DFT results

At the PBEsol on HSE06 geometries level, the complex formed by an Y-for-Zr substitution and a C-for-O substitution in monoclinic O$_2$Zr (charge +2, spin 1/2, on the O site with 3 Zr at a mean 2.09 Å, about C1 symmetry, nucleus: Zr with 6 O at 2.07 to 2.24 Å and 1 C at 2.31 Å, 2.31 Å from the atom with the most spin) (remark: the isotropic part is numerically unsure by about 3 MHz; the isotropic part lacks core polarization) shows an isotropic component of the ⁹¹Zr hyperfine tensor of -7.14 MHz.

At the DFT-HSE06 level, the complex formed by a Ta-for-Hf substitution and a Mg-for-Hf substitution in HfO$_4$Zr (Pc) (polar orthorhombic phase, Hf and Zr in alternate (001) planes, charge -2, spin 1/2, about C1 symmetry, nucleus: Zr with 7 O at 2.04 to 2.27 Å, 3.41 Å from the atom with the most spin) (remark: hardly checked against measurements for such a metal; the isotropic part is numerically unsure by about 3 MHz; the isotropic part lacks core polarization) shows an isotropic component of the ⁹¹Zr hyperfine tensor of -9.00 MHz.